Simulation summary

Zn-Hf co-doped wurtzite Al₀.₇₅Sc₀.₂₅N with 2.08% Zn and 2.08% Hf on the cation sites, fully relaxed, one Al₃₄Sc₁₂HfZnN₄₈ SQS, uniform switching through the layered hexagonal (P6_3/mmc) structure by GGA-PBEsol (remark: not checked against measurements) => ΔE_sw (switching barrier) 80.8 meV per formula unit, energy of the switched state relative to the initial state, with the dopant sites unchanged 5.7 meV per formula unit, switched charge density along c divided by two (P_s) 114.3 μC/cm²
cubic iridium (Ir) in Fm3̄m, cubic, solute element Ru at the (111)-oriented free surface, unreconstructed stepped (332) surface, 12.5 Å wide terraces, close-packed B steps with triangular microfacets, one step-edge Ir replaced by Ru every 8.1 Å along the edge by RPBE on rescaled PBEsol geometries => magnetic moment on the Ru atom 0.0 Bohr magnetons
wet-etch reaction in which aqueous HF₂⁻ breaks the Si-Si bond of silicon modeled as a Si(SiH₃)(OH)₂-SiH₃ cluster, associative pathway, 6 additional explicit waters, etchant concentration 1 mol/L by r2SCAN-D4/SMD//B3LYP-D4 (remark: this method missed its lab check) => G(product complex) − G(separated reactants) at 25 °C -105.0 kJ mol⁻¹
m-hafnium oxide, Sc–Cu defect pair (Sc_Hf–Cuᵢ), charge 0, atom: O with 1 Cu at 2.05 Å, 3 Hf at 2.18 to 2.28 Å and 1 Sc at 2.28 Å, 2.0 Å from the defect by PBEsol ΔSCF on r2SCAN geometries (remark: such values missed their lab check) => O 1s XPS chemical shift vs. the equivalent site in the defect-free crystal 0.09 eV, O 1s core-level binding energy shift relative to the average over O sites in the perfect crystal 0.33 eV
tetragonal iridium oxide (IrO₂) in P4₂/mnm, tetragonal, Ar interstitial migration by PBEsol on rescaled r2SCAN geometries (remark: not checked against measurements; the small cell strains the saddle, raising its energy) => E_m along [001] (no ZPE) 0.25 eV, diffusion barrier along [001] with r2SCAN zero-point correction 0.23 eV
reaction Rh(hfac)(CO)2* + O* → Rh(CO)2* + CF3C(O)2CHC(CF3)O* on Rh(111) precovered with 7.6 O per nm², 1.57 nm² cell, hfac: hexafluoroacetylacetonate by rev-vdW-DF2 (remark: this method missed its lab check on clean surfaces' barriers; the layer rearranges into a higher form than its reference, and a lower one may exist; the layer has a lower arrangement that the search missed; the search may have missed a lower arrangement of the layer; the barrier may be too low, as DFT didn't follow the whole path; DFT didn't follow the whole path) => reaction barrier referenced to the separately adsorbed reactants 1.86 eV
amorphous gallium zinc oxide with an atomic Ga:Zn ratio of 1:5, Zn atom (bonded to 3 O; to 4 O without the defect; 2.02 Å from the defect) at an O vacancy (charge 0; the missing O was bonded to 4 Zn; nearest metals Zn at 1.6 Å, Zn at 1.7 Å, Zn at 1.7 Å, Zn at 2.0 Å and Zn at 3.1 Å) by r²SCAN (remark: such values missed their lab check; a learned potential made the glass) => electric quadrupole interaction constant C_Q(⁶⁷Zn) 37.9 MHz, quadrupole asymmetry parameter η 0.33
an O vacancy with added S near the interface of amorphous SiO2 on amorphous InGaZnO4, 6.4 Å into the amorphous InGaZnO4 from interface 1 by HISS (remark: one site in one model; shallow levels aren't counted; the passivant doesn't stay bonded at the defect; includes a wider rearrangement of the stack; a more oxidized form may be more stable) => energetically favored charge state with the Fermi level at the top of the valence band of amorphous InGaZnO₄ 6 e, q at E_F = E_CBM of amorphous InGaZnO₄ 0.00 e
diamond-cubic germanium, P interstitial (Pᵢ), in the q = -1 charge state by PBEsol (partly with r2SCAN force constants) + T-matrix (remark: not checked against measurements; rough, as its electronic state depends on the k-points; the host's gap nearly or wholly closes in this functional; rough, as an atom is too loosely held to be harmonic; sensitive to a small gap between the defect's levels) => lowest phonon scattering resonance frequency (sharp or broad) from phase-shift analysis 1.1 THz
hydroxylated α-cristobalite SiO₂(101) (single silanols, 4.9 OH/nm²), O atom (in C9H17N2O3Ti; bonded to C and O) of the adsorbed product of the step O-Ti(C5H5)(NMe2)2* + O3 → O-Ti(NMe2)2(C5H5O3)* (earlier: TiCp(NMe2)3 binds at O-H and loses NMe2 as HNMe2), surface coverage 0.61 nm⁻² by PBEsol ΔSCF on r2SCAN+rVV10 geometries (remark: not checked against measurements; the product may have lower forms; less sure, as electrons probably drifted into a level that the hole pulls down) => BE(O 1s) − BE(O 1s, O bonded to O in O₃ gas) -2.60 eV
reaction Al(N(CH₃)₂)(EtCp)* → Al(N(CH₃)₂)* + (EtCp)* on Al/Ru-terminated RuAl(110) by harmonic transition-state theory on rev-vdW-DF2 (remark: this method missed its lab check on barriers; the barrier may be far too high, as the top wasn't joined to the reactant; no saddle, as the path falls straight to the products) => base-10 logarithm of the per-site reverse rate constant in s⁻¹ at 300 °C and unit coverages 8.2
Si₄O₅N₂ (amorphous), reaction Si-O + HBr → Si-Br + H-O of one molecule with one Si-O bond, attacked Si centre linked to 3 O and 1 N, at one 1.64 Å bond selected for a low-lying TS and product, leaving O shared by 2 Si at an angle of 94° by PBE0-D3(BJ) on r2SCAN+rVV10 geometries (remark: the same calculation in r2SCAN+rVV10 missed its lab check on reaction energies; a learned potential made the glass) => Δ_rE relative to the infinitely separated molecule and glass, negative if exoergic -0.49 eV
V_O–NH complex near the a-Al₂O₃/β-Ga₂O₃(2̄01) interface, 1.1 angstroms inside the Al₂O₃ (amorphous) from interface 1 by HISS (remark: one site in one model; a lower structure may be missing; not checked against measurements) => binding energy (positive if bound) relative to a free NH radical (Fermi level at mid-gap of β-Ga2O3) 4.04 eV
4H-SiC in P63mc, Ti on Si's site next to interstitial N, 4H polytype, charge 0, spin 1/2, on the quasi-cubic site of Si, about Cs symmetry, nucleus: Si with 4 C at 1.85 to 1.89 Å, 2.65 Å from the atom with the most spin, mean of 2 alike by HSE (remark: the isotropic part lacks core polarization) => ²⁹Si principal hyperfine coupling constant (smallest in magnitude) -77.7 MHz, middle principal silicon-29 HFC value by magnitude -78.3 MHz, largest-magnitude principal value of the ²⁹Si hyperfine tensor -121 MHz
dissociation of adsorbed RuCl₂(CO)₃ into RuCl(CO)₃* and Cl* on the Ru/Si-terminated (110) surface of CsCl-type RuSi at an extra Si precoverage of 14.4 nm⁻², supercell area of 0.97 nm² by harmonic transition-state theory on RPBE//rev-vdW-DF2 (remark: the surface itself rearranges; may be too fast, as any rise to the separated fragments isn't counted) => log10 of the rate constant of the forward reaction in s⁻¹ at 200 °C 7.2, log10 of the rate constant of the forward reaction in s⁻¹ at 300 °C 8.2, log10 of the rate constant of the forward reaction in s⁻¹ at 400 °C 8.9, log10 γ at 300 °C, γ = reaction probability per gas-surface collision -0.9
reaction Hf(cyclo[CCHCHCHCH])(NH)* → Hf(cyclo[CCHCHCHCH])* + NH* on Hf/N-terminated HfN(100) by r2SCAN+rVV10//rev-vdW-DF2 (remark: this method puts whole depositions too far uphill) => Δ_rE for separately adsorbed species 1.96 eV
cubic ZnS (F-43m) with a 3.12% I fraction on the S sublattice (8.0×10²⁰ cm⁻³), periodic dopants in the neutral charge state, lattice vectors of the r2SCAN-relaxed undoped host, spin-orbit effects omitted by TASK on r2SCAN geometries (remark: not checked against measurements) => impurity potential seen by electrons 1.17 eV from E_C at a crystal momentum transfer of 0.58 Å⁻¹ (rms matrix element × V_cell) 110 eV Å³
hexagonal cobalt (Co) in P6₃/mmc, hexagonal, sheared along [0001] on (101̄0), cell otherwise free to relax by r²SCAN (remark: the same calculation in PBEsol missed its lab check; this functional wrongly puts hcp cobalt above fcc, which may make its peak early) => theoretical shear strength at the first true-stress peak 3.96 GPa
V_O defect in the interface region of a-HfO₂ on a-Al₂O₃, site in the amorphous Al₂O₃ film, 5.0 Å off interface 1, CN = 3 (Al) by r²SCAN (remark: one site in one model; includes a wider rearrangement of the stack; a lower state of another sort isn't counted; not converged with the cell's size; an unsure charge correction; a lower structure may be missing; the same calculation in HSE06 missed its lab check) => Fermi level above the amorphous HfO₂ VBM at which charge states +2 and 0 have equal formation energy 2.75 eV
gas-phase protolytic ligand exchange between IrCl₃ and HN(CH₃)₂ forming Ir(N(CH₃)₂)Cl₂ and HCl by ωB97M-V//ωB97X-D3(BJ) (remark: this method missed its lab check on activation energies; strong spin-orbit coupling is left out) => activation enthalpy at 298 K relative to the separated reactants on the singlet surface -13.8 kJ mol⁻¹
tetragonal Nb₄N₃ in I4/mmm, tetragonal, Pd interstitial migration by r²SCAN => net Bader charge of the Pd atom in the transition state -1.17 e, local magnetic moment on Pd in the transition state 0 Bohr magnetons, relaxation volume at the saddle point 22.4 Å3, minimum Pd-Nb distance at the transition state 2.38 angstrom, minimum Pd-N distance at the transition state 3.03 angstrom
diamond cubic Si in Fd-3m, Au on Si's site next to Ge on Si's site, charge +1, spin 1, about Cs symmetry, nucleus: Au with 3 Si at 2.43 Å and 1 Ge at 2.57 Å, part of the defect and with the most spin by DD-PBE0 on HSE06 geometries (remark: transition-metal guests' couplings missed their lab check; the ground state is unsure; the orbital term is left out, and may be large) => isotropic hyperfine parameter a for ¹⁹⁷Au -29.9 MHz, b(¹⁹⁷Au) (A_∥ = A_iso + 2b) -9.05 MHz
the reaction H2* → 2 H* on Mo(110) precovered with 12.5 NH per nm², 1.12 nm² cell by rev-vdW-DF2 (remark: this method missed its lab check on clean surfaces' barriers; it binds differently on the clean surface) => coverage-induced shift of the transition-state energy from its clean-surface value, both relative to the gas phase 0.27 eV
AuAl2 in Fm-3m, Na on Au's site by optB86b-vdW on r2SCAN geometries (remark: not checked against measurements) => dissolution energy of Na with elemental bulk Na and Au as reference states 4.23 eV